Simulation summary

With optB88-vdW//rev-vdW-DF2, we obtain for HCHO adsorbed at Ru(0001) with 3.1 nm⁻² of pre-adsorbed Me-amd (1.59 nm² cell, Me-amd: N,N'-dimethylacetamidinate) (remark: the same calculation in rev-vdW-DF2 missed its lab check on clean surfaces) an adsorption energy, with more negative values meaning stronger binding of -1.11 eV.
With optB88-vdW//rev-vdW-DF2, we obtain for adsorbed cyclo-C(CH2CH3)CH2CH2CH2CH on the (100) surface of rhodium (remark: the same calculation in rev-vdW-DF2 missed its lab check) an adsorption energy, with more negative values meaning stronger binding of -1.63 eV and a ΔE_form (ref. CH4(g) and H2(g)) of 4.25 eV.